Simulation summary

1. rhombohedral K2Na2ScIn3O8 (space group R-3m): r²SCAN modulus of elasticity in shear 61 GPa, tensile modulus 153 GPa